Computed values

We ran r²SCAN+SOC on Sc3Ag2RhGe3 (Amm2) (remark: doubtful: the cell and its end members may not have kept one structure) and found that its energy of mixing ΔE_mix (reference states: ScRhGe and ScAgGe, both in space group P-62m) is 28.62 meV/atom.